Relaxed structures from a DFT study of these cases:
- an O vacancy with added Cl near the interface of Al2O3 on As-terminated In0.5Ga0.5As(001)
- an O vacancy near the interface of Al2O3 on As-terminated In0.5Ga0.5As(001)

They can include metastable forms and reference structures, such as a clean host or a free molecule. Learned potentials proposed many of the starting structures, and made any amorphous part.

A periodic cell (Al58As56ClGa24H4In24O80, charge +1), relaxed in r2SCAN:
247
Lattice="11.849 0 0 0 11.7451 0 -0.5169 -0.4714 31.2563" pbc="T T T"
As 0.911 0.72 0.212
As 4.127 4.698 0.212
As 7.947 2.065 0.264
As 8.107 7.738 0.255
As 10.63 4.815 0.406
H 5.238 5.715 0.422
As 0.653 6.485 0.523
As 3.45 9.334 0.63
As 9.591 9.692 0.648
In 11.787 2.735 1.565
In 5.772 8.711 1.561
Ga 2.627 11.448 1.6
In 5.704 2.918 1.701
Ga 8.512 -0.01 1.761
Ga 2.61 5.695 1.916
Ga 8.986 5.924 1.857
In 11.671 8.596 1.904
As 4.081 1.281 3.012
As 10.072 1.37 3.117
As 7.37 4.404 3.113
As 4.169 7.177 3.185
As 7.237 10.157 3.213
As 1.4 4.092 3.299
As 1.38 10.119 3.308
As 10.111 7.264 3.519
Ga 8.672 2.815 4.575
In 5.634 11.646 4.64
Ga 2.827 2.701 4.676
In 5.695 5.7 4.692
Ga 2.79 8.623 4.676
In 11.57 11.601 4.673
In 11.7 5.622 4.775
Ga 8.63 8.732 4.77
As 1.401 1.275 6.129
As 7.302 1.346 6.074
As 4.106 10.134 6.143
As 4.147 4.184 6.159
As 10.002 4.211 6.158
As 1.433 7.166 6.162
As 7.262 7.209 6.162
As 10.016 10.163 6.201
Ga 8.644 -0.104 7.592
In 5.742 2.753 7.637
In 11.651 2.755 7.592
Ga 2.771 5.68 7.591
Ga 8.649 5.731 7.592
In 11.643 8.636 7.606
In 5.693 8.682 7.642
Ga 2.737 11.565 7.619
As 4.116 1.287 9.088
As 10.034 1.311 9.062
As 1.384 4.248 9.058
As 7.305 4.27 9.089
As 4.105 7.154 9.06
As 10.013 7.186 9.072
As 1.381 10.105 9.092
As 7.306 10.168 9.078
In 11.624 -0.157 10.534
Ga 2.748 2.782 10.512
Ga 8.69 2.794 10.504
In 11.59 5.679 10.519
Ga 2.737 8.592 10.522
Ga 8.663 8.692 10.534
In 5.72 -0.15 10.587
In 5.68 5.717 10.56
As 1.355 1.361 11.975
As 7.338 1.377 12.01
As 4.101 4.218 12.035
As 10.038 4.188 12.027
As 1.324 7.145 11.979
As 7.278 7.215 11.992
As 4.139 10.035 11.968
As 10.045 10.14 12.03
Ga 2.752 -0.183 13.284
Ga 2.639 5.645 13.434
Ga 8.634 5.698 13.373
Ga 8.724 -0.056 13.462
In 5.756 2.807 13.531
In -0.223 8.628 13.485
In -0.208 2.769 13.567
In 5.726 8.648 13.558
As 4.108 1.207 14.772
As 1.368 10.24 14.804
As 9.945 7.108 14.863
As 3.929 7.162 14.868
As 7.388 10.244 14.903
As 7.275 4.42 15.02
As 10.091 1.313 15.124
As 1.373 4.211 15.087
Ga 8.756 8.734 16.309
Ga 2.803 8.882 16.271
In 5.592 -0.229 16.367
Ga 2.719 2.466 16.371
Ga 8.624 2.884 16.385
In 5.378 5.694 16.436
In -0.268 5.79 16.421
In -0.147 11.487 16.618
As 6.514 7.911 17.501
As 0.729 7.976 17.51
As 4.478 3.519 17.666
H 8.389 0.35 17.759
As 2.076 0.526 17.761
As 7.273 1.38 17.776
As 10.588 9.426 17.94
As 4.627 9.586 17.881
As 10.104 4.517 18.213
H 1.048 7.645 18.956
Cl 6.846 5.139 19.342
Al 2.997 3.951 19.405
O 9.653 -0.16 19.727
O 1.42 4.704 19.752
Al -0.129 3.782 19.87
Al 6.955 8.043 19.853
Al 1.582 1.07 20.047
O 0.022 2.006 19.965
Al 8.964 5.73 19.986
O 6.983 9.751 20.133
Al 7.466 1.81 20.196
O 4.498 0.359 20.362
O 8.676 7.472 20.419
Al 10.425 1.13 20.507
O 9.136 2.404 20.531
O 2.752 2.494 20.54
Al 8.382 10.779 20.507
O 3.796 5.159 20.564
Al 5.669 10.905 20.654
Al 4.45 1.966 20.823
O 6.054 2.759 20.763
Al 5.392 5.728 20.938
O 7.164 0.241 20.985
Al 2.126 5.862 21.027
O 5.576 7.481 21.006
O 1.15 -0.074 21.281
O 2.692 7.531 21.388
O 11.166 3.911 21.598
O 8.798 5.027 21.621
O 0.4 6.436 21.584
Al 9.858 8.308 21.666
O -0.287 8.931 21.833
O 9.143 9.926 21.858
Al 9.357 3.365 22.044
Al 4.207 8.331 21.981
O 4.822 10.029 22.014
O 10.505 0.808 22.288
O 6.27 5.152 22.371
Al 1.118 7.898 22.366
Al 0.679 10.445 22.366
O 4.362 2.716 22.52
Al 6.17 3.335 22.483
O 1.988 4.821 22.52
Al 0.187 5.047 22.642
O 7.813 2.618 22.669
Al 2.716 3.295 22.891
Al 7.95 5.951 22.935
O 9.324 7.214 22.979
O 1.969 9.431 23.005
Al 9.755 10.9 23.214
Al 11.423 1.888 23.369
O 1.251 2.469 23.364
Al 4.825 11.002 23.584
O 5.904 0.801 23.705
O 10.124 3.059 23.699
O 4.163 7.731 23.678
O 11.431 10.768 23.805
O 8.493 0.066 24.01
Al 7.49 1.517 24.021
O 3.562 0.53 24.13
O 1.272 7.333 24.062
O 7.12 7.13 24.185
O 6.106 3.187 24.316
O -0.393 5.226 24.328
O 8.316 4.9 24.398
O 6.173 10.072 24.386
Al 4.648 1.958 24.466
Al 2.613 8.596 24.549
O 9.091 9.486 24.511
Al 8.843 7.766 24.62
O 3.244 3.335 24.676
Al 5.435 7.214 24.782
O 3.802 9.978 24.837
Al 9.973 4.35 24.936
O -0.041 1.411 25.041
Al 7.758 10.493 24.983
Al 6.701 4.627 25.145
Al 1.51 2.393 25.271
O 5.154 5.513 25.275
Al 0.836 6.146 25.314
Al -0.128 -0.285 25.41
Al 3.043 -0.292 25.68
O 7.905 1.684 25.816
Al 3.638 4.653 25.854
O 2.485 5.912 25.935
O 9.595 6.987 25.944
O 1.375 10.742 25.912
Al 5.359 9.87 26.002
O 2.478 1.304 26.3
O 4.963 1.972 26.276
O 0.969 3.686 26.281
O 5.361 8.111 26.311
O 2.266 8.445 26.307
O 10.312 0.037 26.485
O 9.861 3.482 26.468
Al 9.544 1.683 26.612
O 7.15 10.264 26.609
Al 6.571 2.322 26.806
O 6.826 4.087 26.782
O 0.311 6.746 26.893
O 4.437 11.117 26.882
Al 10.592 7.567 27.256
O 11.162 9.265 27.257
Al 1.158 9.561 27.331
O 3.538 3.868 27.473
Al 2.156 6.99 27.483
Al 3.513 2.046 27.563
Al 1.11 3.668 28.013
Al 5.223 7.626 28.048
Al 10.646 10.833 28.003
O 3.854 6.527 28.237
Al 9.706 3.712 28.337
Al 7.724 10.013 28.277
O 9.399 1.933 28.381
Al 6.77 4.856 28.375
O 6.607 6.592 28.42
O 8.453 8.457 28.352
O 0.494 11.145 28.351
O 6.921 2.019 28.464
O 1.875 2.142 28.635
O 1.79 8.455 28.65
O 11.366 4.107 28.717
O 1.691 5.316 28.706
O 9.074 11.113 28.744
Al 4.771 11.219 28.656
O 8.479 4.923 28.774
O 10.366 6.758 28.84
O 4.716 9.163 28.78
O 4.478 1.34 28.91
Al 3.634 4.903 29.001
O 6.567 11.161 29.02
Al 8.463 6.863 29.112
Al 8.02 0.8 29.239
O 5.443 4.104 29.241
O 2.993 11.044 29.187
Al 1.567 0.462 29.36
Al -0.075 5.736 29.384
Al 3.071 9.281 29.588
Al 5.682 2.359 29.736
H 9.517 9.425 30.481

A periodic cell (Al58As56ClGa24H4In24O80, net moment 1 μB), relaxed in r2SCAN:
247
Lattice="11.849 0 0 0 11.7451 0 -0.5169 -0.4714 31.2563" pbc="T T T"
As 0.923 0.7 0.215
As 4.111 4.687 0.189
As 8.104 7.691 0.247
As 7.991 2.059 0.271
As 10.608 4.758 0.384
H 5.231 5.688 0.429
As 0.634 6.442 0.517
As 3.471 9.318 0.632
As 9.596 9.653 0.639
In 11.778 2.703 1.566
In 5.708 2.878 1.639
In 5.788 8.676 1.555
Ga 2.637 11.423 1.605
Ga 8.544 11.709 1.727
Ga 8.972 5.869 1.837
Ga 2.599 5.675 1.893
In 11.668 8.557 1.886
As 4.095 1.255 2.993
As 10.08 1.332 3.117
As 7.357 4.35 3.089
As 4.171 7.14 3.165
As 7.259 10.129 3.19
As 1.405 4.062 3.282
As 1.379 10.077 3.291
As 10.105 7.216 3.495
Ga 8.669 2.775 4.554
In 5.643 11.603 4.614
Ga 2.831 2.663 4.656
In 5.692 5.654 4.666
Ga 2.794 8.582 4.655
Ga 8.628 8.686 4.748
In 11.575 11.557 4.66
In 11.694 5.58 4.757
As 1.41 1.229 6.106
As 7.304 1.302 6.054
As 4.149 4.141 6.14
As 10 4.161 6.134
As 1.435 7.123 6.137
As 7.261 7.16 6.135
As 4.111 10.092 6.114
As 10.019 10.113 6.18
In 5.743 2.706 7.617
In 11.65 2.704 7.561
Ga 2.768 5.635 7.568
Ga 8.648 5.68 7.562
In 5.693 8.634 7.608
In 11.644 8.587 7.585
Ga 2.744 11.517 7.592
Ga 8.648 11.593 7.569
As 10.04 1.26 9.04
As 1.38 4.196 9.026
As 4.109 7.106 9.033
As 10.011 7.127 9.036
As 7.309 10.114 9.042
As 4.119 1.233 9.06
As 7.306 4.225 9.067
As 1.387 10.057 9.065
Ga 2.748 2.728 10.473
Ga 8.692 2.745 10.479
In 11.58 5.621 10.483
In 5.673 5.663 10.542
Ga 2.739 8.541 10.493
Ga 8.666 8.632 10.492
In 5.732 11.544 10.55
In 11.63 11.533 10.516
As 1.364 1.313 11.949
As 1.324 7.082 11.936
As 4.152 9.984 11.933
As 7.341 1.323 11.976
As 4.093 4.149 11.999
As 10.04 4.135 12.005
As 7.275 7.166 11.964
As 10.038 10.071 11.985
Ga 2.777 11.517 13.249
Ga 8.613 5.637 13.347
Ga 8.755 -0.097 13.414
Ga 2.617 5.561 13.387
In 11.625 8.567 13.429
In 5.763 2.756 13.495
In 5.723 8.594 13.535
In -0.21 2.706 13.552
As 1.366 10.195 14.73
As 4.116 1.167 14.762
As 9.966 7.036 14.817
As 3.923 7.06 14.804
As 7.394 10.211 14.855
As 7.28 4.334 14.991
As 10.081 1.252 15.088
As 1.371 4.152 15.08
Ga 2.701 8.727 16.147
Ga 8.845 8.736 16.21
In 5.676 -0.188 16.354
Ga 2.731 2.416 16.382
Ga 8.707 2.879 16.415
In 5.379 5.589 16.376
In 11.54 5.691 16.431
In -0.122 11.457 16.541
As 6.572 7.827 17.298
As 0.683 7.917 17.458
As 4.596 9.495 17.643
As 4.479 3.48 17.704
H 8.423 0.311 17.767
As 2.077 0.478 17.756
As 7.319 1.35 17.807
As 10.604 9.437 17.864
As 10.078 4.441 18.23
H 1.059 7.662 18.903
Al 2.978 3.989 19.405
Cl 6.86 5.328 19.403
Al 5.965 8.453 19.465
O 9.634 -0.211 19.749
O 1.388 4.708 19.766
Al -0.147 3.746 19.874
Al 1.599 1.067 20.042
O 0.021 1.965 19.979
Al 9.091 5.81 20
O 6.842 9.807 20.13
Al 7.498 1.785 20.238
O 4.586 0.426 20.336
O 9.3 7.468 20.321
Al 10.419 1.084 20.518
O 2.749 2.508 20.509
Al 8.377 10.672 20.517
O 9.16 2.377 20.561
O 3.767 5.196 20.562
Al 4.477 2.047 20.757
O 6.108 2.786 20.757
Al 5.339 5.872 20.938
O 5.24 7.641 20.923
Al 5.73 11.043 20.856
Al 2.076 5.867 21.037
O 7.264 0.235 21.11
O 1.255 -0.067 21.314
O 2.587 7.538 21.391
O 11.175 3.876 21.614
O 8.803 5.041 21.624
O 0.348 6.432 21.653
Al 9.989 8.273 21.673
O -0.201 8.986 21.878
O 9.177 9.879 21.877
Al 9.358 3.388 22.043
Al 3.964 8.492 22.069
O 4.775 10.134 22.091
O 10.55 0.773 22.296
O 6.247 5.258 22.354
Al 1.099 7.883 22.41
Al 0.768 10.459 22.395
O 4.369 2.771 22.479
Al 6.174 3.419 22.462
O 1.978 4.839 22.537
O 7.81 2.668 22.682
Al 0.17 5.02 22.667
Al 2.727 3.318 22.89
Al 7.977 5.989 22.927
O 9.339 7.236 23.016
O 2.116 9.419 22.97
Al 9.792 10.882 23.212
Al 11.436 1.895 23.362
O 1.262 2.491 23.366
O 5.912 0.844 23.719
O 10.126 3.058 23.706
O 4.125 7.765 23.717
Al 4.825 11.059 23.661
O -0.365 10.756 23.824
O 8.528 0.08 24.006
Al 7.518 1.527 23.999
O 1.233 7.423 24.128
O 3.572 0.58 24.175
O 7.119 7.155 24.204
O 6.079 3.262 24.294
O 8.318 4.926 24.399
O -0.394 5.235 24.353
O 6.189 10.126 24.422
Al 4.667 2.015 24.474
O 9.116 9.51 24.545
Al 8.847 7.79 24.637
Al 2.628 8.621 24.614
O 3.252 3.363 24.675
Al 5.432 7.252 24.784
Al 9.963 4.356 24.939
O 3.813 10.018 24.887
O -0.017 1.417 25.035
Al 7.789 10.525 25.004
Al 6.695 4.677 25.14
Al 1.522 2.409 25.276
O 5.143 5.558 25.294
Al 0.81 6.185 25.341
Al -0.11 -0.273 25.422
Al 3.058 -0.253 25.724
O 7.908 1.706 25.805
Al 3.629 4.689 25.855
O 2.465 5.94 25.939
O 1.396 10.757 25.928
O 9.592 7.02 25.972
Al 5.388 9.907 26.04
O 2.483 1.335 26.333
O 4.975 2.017 26.283
O 0.978 3.696 26.289
O 5.372 8.147 26.318
O 2.291 8.471 26.361
O 10.326 0.063 26.492
O 9.865 3.497 26.473
Al 9.548 1.704 26.611
O 7.179 10.291 26.633
Al 6.587 2.353 26.809
O 6.837 4.117 26.771
O 0.303 6.785 26.923
O 4.467 11.164 26.909
Al 10.576 7.61 27.285
O 11.173 9.3 27.283
Al 1.168 9.588 27.366
O 3.535 3.901 27.476
Al 2.152 7.006 27.515
Al 3.529 2.081 27.581
Al 1.127 3.692 28.019
Al 5.23 7.651 28.049
Al 10.663 10.872 28.019
O 3.861 6.554 28.241
Al 7.748 10.032 28.3
O 9.409 1.948 28.382
Al 9.717 3.727 28.352
Al 6.781 4.885 28.362
O 6.619 6.621 28.403
O 8.481 8.475 28.36
O 0.515 11.183 28.355
O 6.931 2.047 28.469
O 1.893 2.175 28.661
O -0.47 4.131 28.712
O 1.696 5.356 28.699
O 1.788 8.479 28.686
Al 4.79 11.253 28.682
O 8.488 4.945 28.762
O 4.729 9.187 28.784
O 9.092 11.136 28.76
O 4.495 1.373 28.925
O 10.368 6.78 28.861
Al 3.654 4.93 29.006
O 6.584 11.18 29.038
Al 8.469 6.875 29.117
Al 8.033 0.824 29.249
O 5.454 4.139 29.231
O 3.012 11.068 29.204
Al 1.587 0.491 29.378
Al -0.065 5.763 29.375
Al 3.088 9.301 29.603
Al 5.697 2.399 29.754
H 9.54 9.377 30.475

A periodic cell (Al58As56ClGa24H4In24O80, charge -1), relaxed in r2SCAN:
247
Lattice="11.849 0 0 0 11.7451 0 -0.5169 -0.4714 31.2563" pbc="T T T"
As 0.941 0.737 0.212
As 7.996 2.102 0.203
As 4.171 4.721 0.2
As 8.122 7.728 0.25
As 10.646 4.83 0.4
H 5.275 5.746 0.416
As 0.668 6.497 0.496
As 3.483 9.359 0.639
As 9.605 9.688 0.636
In 11.804 2.751 1.558
In 5.8 8.715 1.562
Ga 2.655 11.47 1.603
Ga 8.536 0.009 1.717
In 5.741 2.935 1.66
Ga 2.63 5.712 1.888
Ga 9.005 5.929 1.859
In 11.69 8.6 1.891
As 4.114 1.303 2.996
As 10.084 1.38 3.1
As 7.387 4.407 3.107
As 4.182 7.184 3.177
As 7.261 10.181 3.194
As 1.423 4.111 3.282
As 1.393 10.129 3.297
As 10.13 7.276 3.515
Ga 8.683 2.818 4.571
In 5.648 11.652 4.632
Ga 2.843 2.713 4.663
In 5.703 5.701 4.686
Ga 2.799 8.629 4.671
In 11.577 11.607 4.663
In 11.713 5.625 4.77
Ga 8.641 8.745 4.76
As 1.41 1.286 6.111
As 7.309 1.353 6.068
As 10.011 4.214 6.15
As 7.268 7.219 6.147
As 4.114 10.141 6.133
As 4.153 4.189 6.152
As 1.44 7.174 6.156
As 10.024 10.171 6.192
Ga 8.648 -0.102 7.593
In 5.742 2.754 7.639
In 11.655 2.755 7.595
Ga 2.773 5.683 7.591
Ga 8.649 5.737 7.59
In 11.642 8.639 7.608
In 5.695 8.684 7.643
Ga 2.738 11.572 7.613
As 4.114 1.289 9.082
As 10.032 1.312 9.058
As 1.382 4.253 9.053
As 7.298 4.279 9.08
As 4.104 7.153 9.053
As 10.008 7.191 9.066
As 1.377 10.114 9.081
As 7.309 10.17 9.071
Ga 2.745 2.784 10.52
Ga 8.678 2.795 10.507
In 11.581 5.681 10.527
Ga 2.727 8.593 10.519
In 11.615 11.585 10.549
In 5.722 -0.147 10.59
In 5.67 5.715 10.576
Ga 8.655 8.691 10.552
As 4.142 10.026 11.945
As 1.345 1.364 11.971
As 7.324 1.383 12.009
As 4.096 4.209 12.042
As 10.015 4.196 12.014
As 1.315 7.151 11.971
As 7.265 7.212 11.998
As 10.03 10.142 12.038
Ga 2.757 -0.192 13.267
Ga 2.625 5.646 13.443
Ga 8.606 5.685 13.406
Ga 8.704 -0.048 13.492
In 11.607 8.619 13.504
In 5.755 2.808 13.572
In 11.608 2.771 13.564
In 5.703 8.64 13.577
As 4.087 1.196 14.766
As 1.383 10.23 14.771
As 3.923 7.142 14.871
As 9.917 7.108 14.866
As 7.349 10.243 14.903
As 10.05 1.347 15.12
As 1.319 4.232 15.064
As 7.274 4.392 15.056
Ga 2.652 2.468 16.336
Ga 8.697 8.722 16.331
Ga 2.78 8.857 16.281
In 5.56 -0.231 16.399
Ga 8.696 2.96 16.534
In 5.398 5.709 16.478
In 11.49 5.745 16.471
In -0.177 11.486 16.538
As 0.677 7.968 17.477
As 4.378 3.526 17.614
As 6.516 7.881 17.597
H 8.367 0.311 17.735
As 2.033 0.52 17.717
As 7.267 1.356 17.776
As 4.623 9.549 17.877
As 10.572 9.48 17.861
As 9.96 4.522 18.207
H 0.978 7.693 18.936
Cl 6.683 4.915 19.288
Al 2.945 3.923 19.41
O 9.634 -0.209 19.734
Al -0.21 3.759 19.826
O 1.356 4.668 19.761
Al 1.555 1.059 20.014
O -0.014 1.974 19.952
Al 8.839 6.063 20.05
Al 6.868 7.874 20.083
Al 7.457 1.716 20.211
O 9.991 7.331 20.174
O 6.986 9.633 20.202
O 4.531 0.275 20.354
Al 10.394 1.09 20.511
O 2.742 2.439 20.521
O 9.115 2.351 20.526
Al 8.423 10.639 20.531
O 3.726 5.098 20.577
Al 5.708 10.831 20.694
Al 4.424 1.872 20.839
O 6.028 2.629 20.793
Al 5.346 5.693 20.882
O 7.209 0.139 21.014
O 5.299 7.457 20.971
Al 2.081 5.816 21.058
O 1.258 -0.065 21.299
O 2.652 7.483 21.43
O 8.751 5.011 21.546
O 11.133 3.894 21.567
Al 10.166 8.209 21.618
O 0.419 6.442 21.686
O 9.287 9.813 21.834
O -0.098 8.998 21.915
Al 9.32 3.399 21.984
Al 4.114 8.335 22.024
O 4.835 10.004 22.063
O 10.53 0.77 22.287
O 6.18 5.118 22.352
Al 1.185 7.881 22.439
Al 0.839 10.463 22.409
O 4.322 2.633 22.536
Al 6.158 3.318 22.459
O 1.922 4.722 22.529
Al 0.128 5.02 22.63
O 7.807 2.603 22.654
Al 7.896 6.081 22.711
Al 2.679 3.217 22.9
O 9.417 7.197 22.942
O 2.13 9.424 23.042
Al 9.844 10.809 23.187
Al 11.369 1.872 23.395
O 1.24 2.343 23.439
Al 4.869 10.978 23.607
O 5.941 0.777 23.714
O 10.103 3.083 23.662
O 4.157 7.727 23.731
O -0.315 10.817 23.818
Al 7.559 1.44 23.947
O 8.557 -0.007 23.964
O 3.597 0.503 24.15
O 7.138 7.187 24.125
O 1.297 7.371 24.149
O 6.073 3.201 24.293
O 8.3 4.97 24.294
O -0.378 5.218 24.336
Al 4.672 1.951 24.434
O 6.229 10.058 24.406
O 9.178 9.441 24.527
Al 8.896 7.711 24.552
Al 2.681 8.584 24.606
O 3.231 3.327 24.681
Al 5.483 7.244 24.772
Al 9.92 4.415 24.865
O 3.863 9.973 24.899
Al 6.716 4.656 25.041
Al 7.836 10.444 24.978
O -0.194 1.48 25.157
Al 1.492 2.4 25.303
O 5.178 5.543 25.268
Al 0.859 6.112 25.328
Al -0.106 -0.275 25.432
Al 3.083 -0.296 25.697
O 7.997 1.691 25.725
Al 3.675 4.658 25.823
O 9.62 6.96 25.929
O 1.403 10.752 25.938
O 2.514 5.909 25.957
Al 5.42 9.887 26.022
O 2.484 1.304 26.305
O 5.001 1.966 26.257
O 0.99 3.704 26.307
O 5.42 8.123 26.324
O 9.879 3.539 26.401
O 2.319 8.458 26.363
O 10.309 -0.048 26.48
Al 9.689 1.695 26.473
O 7.212 10.286 26.616
Al 6.645 2.335 26.692
O 6.872 4.105 26.696
O 0.347 6.722 26.922
O 4.484 11.135 26.905
Al 10.623 7.545 27.23
O 11.202 9.235 27.289
Al 1.189 9.557 27.357
Al 3.568 2.051 27.533
O 3.58 3.87 27.455
Al 2.195 6.987 27.497
Al 1.143 3.669 28.032
Al 5.264 7.629 28.046
Al 10.668 10.808 28.004
Al 9.74 3.721 28.232
O 9.479 1.931 28.269
Al 6.811 4.844 28.297
O 3.892 6.532 28.25
Al 7.751 10.032 28.291
O 6.98 2.029 28.367
O 6.642 6.579 28.406
O 8.447 8.468 28.384
O 0.514 11.142 28.365
O 1.913 2.145 28.641
O -0.466 4.114 28.705
O 8.51 4.907 28.734
O 1.731 5.306 28.722
O 1.814 8.449 28.687
Al 4.809 11.236 28.666
O 10.371 6.758 28.824
O 4.754 9.159 28.797
O 9.116 11.112 28.773
O 4.518 1.354 28.902
Al 3.687 4.896 28.98
O 6.599 11.184 29.023
Al 8.474 6.852 29.087
Al 8.105 0.845 29.156
O 5.496 4.101 29.202
O 3.027 11.05 29.195
Al -0.054 5.75 29.345
Al 1.598 0.467 29.354
Al 3.11 9.283 29.593
Al 5.765 2.358 29.658
H 9.532 9.405 30.469

A periodic cell (Al58As56ClGa24H4In24O80, charge +1), relaxed in HSE06:
247
Lattice="11.849 0 0 0 11.7451 0 -0.5169 -0.4714 31.2563" pbc="T T T"
As 0.915 0.719 0.211
As 4.146 4.703 0.207
As 7.957 2.067 0.263
As 8.111 7.738 0.265
As 10.64 4.809 0.395
H 5.251 5.726 0.417
As 0.647 6.479 0.513
As 3.445 9.318 0.63
As 9.588 9.681 0.655
In 11.795 2.734 1.56
In 5.772 8.714 1.555
Ga 2.637 11.448 1.593
In 5.703 2.915 1.693
Ga 8.515 -0.013 1.759
Ga 2.614 5.699 1.901
Ga 8.992 5.914 1.851
In 11.675 8.59 1.892
As 4.091 1.281 3.008
As 10.082 1.37 3.109
As 7.37 4.395 3.103
As 4.177 7.177 3.173
As 7.234 10.156 3.205
As 1.4 4.098 3.289
As 1.38 10.116 3.294
As 10.121 7.26 3.509
Ga 8.678 2.813 4.57
In 5.639 11.645 4.637
Ga 2.829 2.702 4.67
In 5.7 5.7 4.68
Ga 2.793 8.621 4.668
In 11.577 11.598 4.663
In 11.706 5.623 4.769
Ga 8.634 8.729 4.761
As 1.4 1.274 6.122
As 7.303 1.345 6.07
As 4.112 10.134 6.137
As 4.156 4.187 6.15
As 10.012 4.211 6.152
As 1.433 7.167 6.158
As 7.263 7.207 6.154
As 10.026 10.162 6.192
Ga 8.65 -0.106 7.588
In 5.746 2.756 7.631
In 11.655 2.755 7.587
Ga 2.777 5.681 7.588
Ga 8.654 5.732 7.589
In 11.647 8.639 7.601
In 5.698 8.682 7.633
Ga 2.741 11.567 7.616
As 4.125 1.291 9.085
As 10.043 1.311 9.059
As 1.384 4.249 9.055
As 7.304 4.271 9.085
As 4.114 7.157 9.058
As 10.023 7.188 9.069
As 1.381 10.107 9.09
As 7.307 10.166 9.073
In 11.629 -0.155 10.535
Ga 2.753 2.785 10.512
Ga 8.694 2.794 10.502
In 11.598 5.684 10.517
Ga 2.742 8.596 10.522
Ga 8.669 8.692 10.533
In 5.726 -0.149 10.58
In 5.684 5.719 10.557
As 1.356 1.363 11.976
As 7.338 1.377 12.009
As 4.11 4.222 12.037
As 10.048 4.192 12.024
As 1.327 7.148 11.982
As 7.277 7.216 11.992
As 4.15 10.04 11.968
As 10.055 10.14 12.031
Ga 2.761 -0.177 13.286
Ga 2.646 5.65 13.441
Ga 8.637 5.699 13.371
Ga 8.729 -0.056 13.462
In 5.76 2.808 13.528
In -0.216 8.63 13.488
In -0.202 2.776 13.565
In 5.73 8.65 13.557
As 4.115 1.216 14.78
As 1.375 10.241 14.805
As 9.953 7.11 14.863
As 3.942 7.168 14.877
As 7.382 10.245 14.904
As 7.271 4.421 15.02
As 10.102 1.316 15.12
As 1.368 4.219 15.094
Ga 8.764 8.742 16.301
Ga 2.807 8.888 16.28
In 5.596 -0.222 16.37
Ga 2.719 2.477 16.377
Ga 8.624 2.882 16.379
In 5.382 5.695 16.443
In -0.272 5.795 16.43
In -0.134 -0.251 16.608
As 6.513 7.917 17.5
As 0.718 7.988 17.499
As 4.493 3.516 17.675
H 8.4 0.35 17.759
As 2.089 0.521 17.759
As 7.281 1.376 17.777
As 10.595 9.443 17.922
As 4.646 9.588 17.879
As 10.108 4.509 18.219
H 1.032 7.657 18.944
Al 3.003 3.94 19.418
Cl 6.847 5.152 19.35
O 9.647 -0.159 19.733
O 1.429 4.692 19.762
Al -0.123 3.772 19.88
Al 6.954 8.034 19.858
O 0.025 1.996 19.971
Al 8.968 5.727 19.996
Al 1.581 1.055 20.053
O 6.986 9.741 20.146
Al 7.473 1.8 20.2
O 4.503 0.351 20.366
O 8.682 7.468 20.423
Al 10.427 1.123 20.516
O 9.14 2.398 20.538
Al 8.382 10.775 20.512
O 2.759 2.483 20.556
O 3.802 5.15 20.574
Al 5.669 10.895 20.656
Al 4.461 1.956 20.823
O 6.062 2.751 20.765
Al 5.394 5.723 20.948
O 7.16 0.232 20.98
Al 2.133 5.849 21.04
O 5.576 7.474 21.015
O 1.136 -0.094 21.277
O 2.696 7.521 21.395
O 11.172 3.902 21.605
O 8.803 5.02 21.628
O 0.413 6.419 21.594
Al 9.848 8.305 21.678
O -0.294 8.91 21.843
O 9.149 9.928 21.86
Al 9.362 3.357 22.048
Al 4.206 8.325 21.988
O 4.819 10.023 22.018
O 10.507 0.804 22.294
O 6.276 5.14 22.376
Al 1.119 7.883 22.371
Al 0.667 10.429 22.366
O 4.374 2.704 22.522
Al 6.178 3.324 22.486
O 1.998 4.806 22.526
O 7.818 2.607 22.674
Al 0.201 5.029 22.651
Al 2.726 3.278 22.88
Al 7.953 5.936 22.943
O 9.306 7.212 22.983
O 1.959 9.42 23.006
Al 9.751 10.894 23.225
Al 11.432 1.883 23.365
O 1.259 2.464 23.358
Al 4.824 10.995 23.59
O 5.908 0.792 23.718
O 10.132 3.051 23.699
O 4.163 7.729 23.683
O 11.425 10.761 23.81
O 8.489 0.06 24.02
Al 7.49 1.514 24.029
O 3.57 0.522 24.134
O 1.277 7.321 24.064
O 7.115 7.103 24.203
O 6.116 3.178 24.319
O -0.386 5.216 24.334
O 8.325 4.89 24.403
O 6.164 10.061 24.39
Al 4.653 1.949 24.47
Al 2.609 8.589 24.548
O 9.073 9.479 24.504
Al 8.833 7.759 24.624
O 3.25 3.325 24.669
Al 5.427 7.203 24.788
O 3.796 9.972 24.839
Al 9.98 4.334 24.936
O -0.02 1.404 25.029
Al 7.746 10.487 24.98
Al 6.7 4.628 25.138
Al 1.524 2.386 25.263
O 5.146 5.5 25.27
Al 0.839 6.142 25.32
Al -0.12 -0.284 25.41
Al 3.046 -0.297 25.681
O 7.907 1.682 25.82
Al 3.629 4.642 25.851
O 2.487 5.909 25.941
O 9.599 7.003 25.946
O 1.377 10.741 25.916
Al 5.354 9.859 26.004
O 2.487 1.3 26.296
O 4.966 1.974 26.277
O 0.989 3.678 26.275
O 5.356 8.101 26.314
O 2.254 8.441 26.301
O 10.33 0.052 26.49
O 9.866 3.473 26.469
Al 9.538 1.683 26.622
O 7.145 10.252 26.606
Al 6.572 2.33 26.8
O 6.826 4.094 26.777
O 0.314 6.742 26.899
O 4.438 11.11 26.879
Al 10.596 7.568 27.256
O 11.164 9.266 27.261
Al 1.157 9.558 27.331
O 3.536 3.863 27.472
Al 2.16 6.992 27.481
Al 3.515 2.042 27.561
Al 1.123 3.664 28.006
Al 10.653 10.836 28.001
Al 5.222 7.621 28.053
O 3.853 6.525 28.241
Al 9.709 3.712 28.342
Al 7.725 10.013 28.272
O 9.397 1.937 28.387
Al 6.772 4.855 28.373
O 6.605 6.59 28.427
O 8.446 8.459 28.365
O 0.5 11.137 28.355
O 6.923 2.021 28.456
O 1.882 2.135 28.63
O 1.801 8.458 28.643
O -0.476 4.104 28.703
O 1.695 5.308 28.707
O 9.076 11.116 28.731
Al 4.775 11.218 28.65
O 8.479 4.923 28.769
O 10.365 6.756 28.835
O 4.722 9.16 28.78
O 4.483 1.337 28.905
Al 3.634 4.899 28.996
O 6.571 11.163 29.014
Al 8.463 6.864 29.113
Al 8.017 0.798 29.233
O 5.446 4.1 29.235
O 3.005 11.043 29.191
Al 1.575 0.457 29.358
Al -0.073 5.733 29.369
Al 3.078 9.28 29.587
Al 5.687 2.356 29.725
H 9.493 9.428 30.485
